{"formula": "VTcCl6", "sg": "R-3", "xc": "r2SCAN+U", "maximum on-site magnetic moment [Bohr magnetons]": 2.36, "magnetization [T]": 0.00, "energy of the lowest non-ferromagnetic order relative to the ferromagnetic state [meV per magnetic atom]": -47.9}
{"formula": "Ba2CaPuO6", "sg": "P21/c", "xc": "DFT (r2SCAN)", "atomic volume [Å^3/atom]": 16.1}
{"formula": "Mg2Pd4HgBi", "sg": "P4/mmm", "xc": "DFT (r2SCAN)", "discrepancy between the Pd d states below E_F and those of Cu [eV]": 0.13}
{"formula": "Ta3Fe2Si3", "sg": "Cmcm", "xc": "DFT (PBE)", "net magnetic moment μ [μ_B/atom]": 0.00}